DFT results

Q: What does r2SCAN give for Ti₃Pt₂In₃ (space group P6̄2m)?
A: The V/N is 18.1 Å³ per atom.

Task: estimate the HSE06 result for orthorhombic EuScO₃.
Answer: computed band gap 3.07 eV